Calculated properties

When Ga replacing Al in Ti3Co4Al (P4/mmm) (substituted fraction x = 1/4) is calculated with DFT (r2SCAN), the DOS near E_F (about ±0.4 eV) is 0.397 states/eV per atom, the spin polarisation near the Fermi level is 81.66 %, the M_tot per cell is 11.79 μ_B and the highest spin moment of any atom is 1.201 μ_B.
When Pt4Cu2InGa (I4/mmm) is calculated with DFT (PBEsol), the DOS near E_F (about ±0.4 eV) is 0.247 states/eV per atom, the enthalpy of mixing ΔH_mix from the P4/mmm end members Pt2CuGa and Pt2CuIn is 21.27 meV atom⁻¹, the G_Hill is 75.73 GPa, the modulus of elasticity (Hill average) is 202.5 GPa, the ν_H is 0.337 and the aggregate compressional wave velocity V_P is 4.446 km s⁻¹.
We ran HSEsol on Zn replacing Al (site 3 of 3) in BaSc4Al5 (P4/mmm) (substituted fraction x = 1/20) and found that its DOS near E_F (about ±0.4 eV) is 0.446 states/eV per atom.
We ran DFT-LDA on In replacing Ga in VRh3Ga2 (P4/mmm) (substituted fraction x = 1/8) and found that its DOS near E_F (about ±0.4 eV) is 0.623 states/eV per atom.
We ran DFT-LDA on a neutral N vacancy (site 2 of 4) in Ga2Al3N4P (R3m) (30-atom cell) and found that its DOS near E_F (about ±0.4 eV) is 0.146 states/eV per atom.
When Cr substituting for Co in C15 TiCo2 (Fd-3m) (6.25% Cr) is calculated with DFT (r2SCAN), the DOS near E_F (about ±0.4 eV) is 1.281 states/eV per atom.
When Ag substituting for Ni (6-fold site) in CaNi5In (C2/m) (1 in 30) is calculated with hybrid DFT (HSE06), the DOS near E_F (about ±0.4 eV) is 0.330 states/eV per atom, the spin polarisation near the Fermi level is -2.61 %, the M_tot per cell is 13.46 μ_B and the highest spin moment of any atom is 0.960 μ_B.
We ran HSEsol on Nb replacing Hf in Hf4AlP (I422) (substituted fraction x = 1/16) and found that its DOS near E_F (about ±0.4 eV) is 0.311 states/eV per atom.
We ran vdW-DF-cx on Zr replacing Hf in HfMoN (P4/nmm) (dopant: Zr, 12.5%) and found that its DOS near E_F (about ±0.4 eV) is 0.413 states/eV per atom.
When Pb replacing Al (site 2 of 5) in La2AuAl7 (P4mm) (substituted fraction x = 1/28) is calculated with DFT (PBEsol), the DOS near E_F (about ±0.4 eV) is 0.425 states/eV per atom.
When Ga2Al3 (R-3m) is calculated with DFT-LDA, the DOS near E_F (about ±0.4 eV) is 0.363 states/eV per atom.
We ran rev-vdW-DF2 on Hf replacing Sr in BaSrRhGe (R3m) (substituted fraction x = 1/7) and found that its DOS near E_F (about ±0.4 eV) is 0.879 states/eV per atom.
When SrCa3Rh2Ag2N2 (Fmmm) is calculated with hybrid DFT (HSE06), the DOS near E_F (about ±0.4 eV) is 0.331 states/eV per atom, the G_Hill is 39.89 GPa, the modulus of elasticity (Hill average) is 101.5 GPa, the enthalpy of mixing ΔH_mix from the P4/mmm end members Ca2RhAgN and Sr2RhAgN is 11.75 meV atom⁻¹, the ν_H is 0.272 and the aggregate compressional wave velocity V_P is 4.850 km s⁻¹.
When Ta4Co7RuAl4 (P-43m) is calculated with DFT (r2SCAN), the DOS near E_F (about ±0.4 eV) is 0.253 states/eV per atom, the spin polarisation near the Fermi level is 98.01 %, the highest spin moment of any atom is 1.180 μ_B and the enthalpy of mixing ΔH_mix from the Fm-3m end members TaCo2Al and TaRu2Al is 27.06 meV atom⁻¹.
We ran DFT (r2SCAN) on Fe replacing Mn in Mn2IrN (P-6m2) (substituted fraction x = 1/18) and found that its DOS near E_F (about ±0.4 eV) is 1.001 states/eV per atom.
We ran DFT-LDA on Co substituting for Ir in Ba6IrPt2 (R-3) (1 in 4) and found that its DOS near E_F (about ±0.4 eV) is 0.720 states/eV per atom.
We ran DFT (PBEsol) on Sb replacing Mn in MnIn2GeO6 (R3) (substituted fraction x = 1/4) (remark: doubtful: the moment doesn't fit the electron count, so bands are partly filled on this k-mesh) and found that its DOS near E_F (about ±0.4 eV) is 0.052 states/eV per atom, its spin polarisation near the Fermi level is -13.47 %, its M_tot per cell is 14.94 μ_B and its highest spin moment of any atom is 4.147 μ_B.
When CsCl-type iron monosilicide is calculated with r2SCAN+rVV10, the DOS near E_F (about ±0.4 eV) is 0.455 states/eV per atom.
We ran DFT (PBEsol) on Ni3AgCoCuSn2 (Pm) and found that its DOS near E_F (about ±0.4 eV) is 0.837 states/eV per atom, its spin polarisation near the Fermi level is -21.40 %, its highest spin moment of any atom is 0.673 μ_B and its enthalpy of mixing ΔH_mix from the Pm end members Ni3AgCu2Sn2 and Ni3AgCo2Sn2 is 17.46 meV atom⁻¹.
When Ti2Ag (I4/mmm) is calculated with WC, the DOS near E_F (about ±0.4 eV) is 0.827 states/eV per atom.
We ran DFT (r2SCAN) on Mg replacing Zn in Y2ZnAl (Fm-3m) (substituted fraction x = 1/8) and found that its DOS near E_F (about ±0.4 eV) is 0.565 states/eV per atom.
When the neutral Nb self-interstitial in PdNb2Se6 (C2/m) (27-atom host supercell) is calculated with DFT-LDA, the DOS near E_F (about ±0.4 eV) is 0.344 states/eV per atom.
We ran DFT (PBEsol) on Ru substituting for Cd in CdSe (Fm-3m) (3.7% Ru) (remark: doubtful: the moment doesn't fit the electron count, so bands are partly filled on this k-mesh) and found that its DOS near E_F (about ±0.4 eV) is 0.231 states/eV per atom, its spin polarisation near the Fermi level is -9.93 %, its M_tot per cell is 0.839 μ_B and its highest spin moment of any atom is 0.428 μ_B.
We ran HISS on the neutral Ga vacancy (site 1 of 3) in Ba2Pd3Ga4Sn (C222) (30-atom host supercell) and found that its DOS near E_F (about ±0.4 eV) is 0.411 states/eV per atom.
When TiNb2WC2 (Pm) is calculated with HSEsol, the DOS near E_F (about ±0.4 eV) is 0.310 states/eV per atom.
When the neutral Ni vacancy in RhNiAuIn (F-43m) (32-atom host supercell) is calculated with MGGAC, the DOS near E_F (about ±0.4 eV) is 0.550 states/eV per atom.
When neutral Sc on the Au site in ScCo4Au (F-43m) (24-atom host supercell) is calculated with DFT (r2SCAN), the DOS near E_F (about ±0.4 eV) is 0.794 states/eV per atom, the spin polarisation near the Fermi level is -57.48 %, the M_tot per cell is 23.27 μ_B and the highest spin moment of any atom is 1.735 μ_B.
When the neutral Ir self-interstitial in La2Ir4Sn3Ge (P-4m2) (30-atom host supercell) is calculated with HLE17, the DOS near E_F (about ±0.4 eV) is 0.799 states/eV per atom.
We ran PBEsol+SOC on NbV5 (P2/m) and found that its DOS near E_F (about ±0.4 eV) is 1.559 states/eV per atom.
We ran DFT (r2SCAN) on Cd substituting for Pd in PdNi2Sn (P4/mmm) (1 in 8) (remark: doubtful: the average over energy may be far from the value at the Fermi level itself, and can even change the other way) and found that its DOS near E_F (about ±0.4 eV) is 0.478 states/eV per atom.
We ran r2SCAN+D3(BJ)-ATM on a neutral N interstitial in Au12CuIn3 (Amm2) (32-atom cell) and found that its DOS near E_F (about ±0.4 eV) is 0.289 states/eV per atom.
When a neutral Se vacancy (site 3 of 3) in TaWSe3Te (P-6m2) (36-atom cell) is calculated with hybrid DFT (HSE06), the DOS near E_F (about ±0.4 eV) is 0.323 states/eV per atom.